Crystal; Case; Theory; Remark; Reduction of the lattice thermal conductivity at 300 K [%]; Added thermal resistivity at 300 K [m K/kW]
alpha-Al2O3; Cu_i, defect charge +1, conc. 1E20 cm-3, w/o free-carrier scattering, directional avg.; HSE06 (partly with r²SCAN force constants) + T-matrix and Boltzmann transport; "the same calculation in r2SCAN missed its lab check on dopants that give free carriers; the defect's scattering is probably a little low"; 24; 8.4